Simulation summary

When Zr in an interstitial position in InP (in the lowest form on its migration path) is calculated with DFT-HSE06 (remark: the same calculation in r2SCAN missed its lab check), the charge-state +4 relaxation volume, Fermi level pinned to the valence band edge is 38.3 Å3 and the Ω_rel for q = +4 with EF at the conduction-band minimum is 95.1 Å3.
We ran DFT-HSE06 on S incorporated on the O sublattice paired with an O vacancy defect in argutite (GeO2) (in the lowest form on its migration path) (remark: a rival form or path lies close; not checked against measurements) and found that its relaxation volume in charge state 0 is 8.7 Å3.